Calculated properties

Calculations on a surface Co atom (bonded to 9 Co, and to N of the adsorbate; 0.4 Å above the adsorbate-free surface's top heavy atom) beside intact adsorbed SiMe3(NMe2) on bare Co(0001) (coverage 1.19 per nm²) with RPBE ΔSCF on r2SCAN+rVV10 geometries (remark: its lab check passed, but had no case like this; about the mean of a spin-split line) yield a Co 2p3/2 CLS relative to the substrate component of -0.22 eV.